DFT results

Within r2SCAN+rVV10 with HSE06 band edges, CuAlS₂(110) on an InSb(110) substrate is found to have a valence offset (film less substrate) of -1.07 eV and a conduction offset (film less substrate) of 1.97 eV.

Fm-3m CaS(100) on P-3m1 SrMg2Sb2(0001) was studied in r2SCAN+rVV10 with HSE06 band edges, where its valence offset (film less substrate) equals -2.19 eV and its conduction offset (film less substrate) equals -0.0860 eV.

LiI(100) on a cubic SrZrO₃(100) substrate was studied in r2SCAN+rVV10 with HSE06 band edges, where its valence offset (film less substrate) equals 2.00 eV and its conduction offset (film less substrate) equals 2.12 eV.

ZnPtF₆(011̄2) on a hexagonal MoS₂(0001) substrate was studied in r2SCAN+rVV10 with HSE06 band edges, where its valence offset (film less substrate) equals -3.49 eV and its conduction offset (film less substrate) equals -0.668 eV.

Within r2SCAN+rVV10 with HSE06 band edges, Pmc21 ScAlN2(010) [wurtzite (10-10)] on Pnna GeAsSe(001) is found to have a valence offset (film less substrate) of -0.377 eV and a conduction offset (film less substrate) of 1.56 eV.

Within r2SCAN+rVV10 with HSE06 band edges, CaBr₂(110) on a hexagonal MoTe₂(0001) substrate is found to have a valence offset (film less substrate) of -3.01 eV and a conduction offset (film less substrate) of 1.66 eV.

Within r2SCAN+rVV10 with HSE06 band edges, InGaP₂(112) [zincblende (110)] on a BaCu₂Se₂(100) substrate is found to have a valence offset (film less substrate) of -0.0654 eV and a conduction offset (film less substrate) of 0.0254 eV.

Within r2SCAN+rVV10 with HSE06 band edges, InSb(100) on a HgCdTe₂(001) [zincblende (100)] substrate is found to have a valence offset (film less substrate) of 0.513 eV and a conduction offset (film less substrate) of 0.169 eV.

NdOBr(001) on an InP(110) substrate was studied in r2SCAN+rVV10 with HSE06 band edges (remark: 4f levels left out), where its valence offset (film less substrate) equals -2.38 eV and its conduction offset (film less substrate) equals 1.73 eV.

Fm-3m KCl(100) on F-43m ScNiBi(100) was studied in r2SCAN+rVV10 with HSE06 band edges, where its valence offset (film less substrate) equals -5.91 eV and its conduction offset (film less substrate) equals 0.479 eV.

Ge(100) on an InAs(100) substrate was studied in r2SCAN+rVV10 with HSE06 band edges, where its valence offset (film less substrate) equals 0.745 eV and its conduction offset (film less substrate) equals 1.13 eV. In the lab, the interface of Ge with InAs shows a valence band offset of 0.33 eV (Ge's edge is the higher, (110) face, amorphous Ge on InAs(110), photoemission).

Within r2SCAN+rVV10 with HSE06 band edges, F-43m InP(110) on Fd-3m Y2Ti2O7(110) is found to have a valence offset (film less substrate) of 2.89 eV and a conduction offset (film less substrate) of -0.228 eV.

PbTe(100) on a Ba₂OTe(001) substrate was studied in r2SCAN+rVV10 with HSE06 band edges, where its valence offset (film less substrate) equals 0.591 eV and its conduction offset (film less substrate) equals -1.44 eV.

tetragonal PbTiO₃(100) on an AlInAs₂(112) [zincblende (110)] substrate, fit 2 was studied in r2SCAN+rVV10 with HSE06 band edges, where its valence offset (film less substrate) equals -1.90 eV and its conduction offset (film less substrate) equals -0.438 eV.

GaP(110) on an YScO₃(100) substrate was studied in r2SCAN+rVV10 with HSE06 band edges, where its valence offset (film less substrate) equals 2.67 eV and its conduction offset (film less substrate) equals -1.42 eV.

cubic C(111) on a Rb₂TeCl₆(111) substrate, fit 3 was studied in r2SCAN+rVV10 with HSE06 band edges, where its valence offset (film less substrate) equals 0.0907 eV and its conduction offset (film less substrate) equals 2.32 eV.

I4/mmm Ba2ZrS4(001) on Pnma LaBO3(101) was studied in r2SCAN+rVV10 with HSE06 band edges, where its valence offset (film less substrate) equals 1.96 eV and its conduction offset (film less substrate) equals -3.41 eV.

Within r2SCAN+rVV10 with HSE06 band edges, BaZnOS(010) on a NaI(100) substrate is found to have a valence offset (film less substrate) of 0.485 eV and a conduction offset (film less substrate) of -0.605 eV.

Within r2SCAN+rVV10 with HSE06 band edges, Cmc21 SrBi2Ta2O9(100) on I4/mmm SnF4(001) is found to have a valence offset (film less substrate) of 3.87 eV and a conduction offset (film less substrate) of 2.07 eV.

Within r2SCAN+rVV10 with HSE06 band edges, I4122 CdAs2(100) on P-3m1 La2O3(01-11) is found to have a valence offset (film less substrate) of 2.69 eV and a conduction offset (film less substrate) of -1.67 eV.

Within r2SCAN+rVV10 with HSE06 band edges, cubic HfO₂(111) on a Bi₂Te₂S(0001) substrate is found to have a valence offset (film less substrate) of -2.17 eV and a conduction offset (film less substrate) of 3.03 eV.

Within r2SCAN+rVV10 with HSE06 band edges, C2/m HgCdO2(100) on P4/nmm SrHBr(001) is found to have a valence offset (film less substrate) of 0.318 eV and a conduction offset (film less substrate) of -2.61 eV.

CuGaSe₂(110) on a LaScO₃(100) substrate was studied in r2SCAN+rVV10 with HSE06 band edges, where its valence offset (film less substrate) equals 2.77 eV and its conduction offset (film less substrate) equals -1.70 eV.

Within r2SCAN+rVV10 with HSE06 band edges, CaMoO₄(001) on a PbTe(100) substrate is found to have a valence offset (film less substrate) of -3.87 eV and a conduction offset (film less substrate) of 0.566 eV.